Calculated properties

At the LDA level, cubic Br3CsPb (Pm-3m) shows a CBM effective mass of 0.20 mₑ.